r²SCAN on r²SCAN+rVV10 geometries gives a C atom (in C6H18N3Si; bonded to 3 H and N; one of 6 alike) of reacted SiH(NMe2)3 (split into C6H18N3Si (on O) and H (on Ru)) on (0001) face of ruthenium with 25% of its hcp hollows filled by oxygen in a 2×2 superstructure (adsorbate coverage of 0.99 per nm²) (remark: other products may be lower) a ground-state QTAIM charge of C of 0.42 e and a spread of initial-state C 1s binding-energy shifts over like sites (maximum minus minimum) of 0.36 eV.